According to GGA-PBEsol, Rb2TlTb3S6 (rubidium thallium terbium sulfide) [C2/m] has a shortest bond length from Tl to its first coordination sphere of 3.234 Å and a largest Tl–ligand distance in the first coordination shell of 3.234 Å. According to r²SCAN, Tl5Br4I [C2/m] has a shortest bond length from Tl to its first coordination sphere of 3.311 Å and a largest Tl–ligand distance in the first coordination shell of 3.501 Å.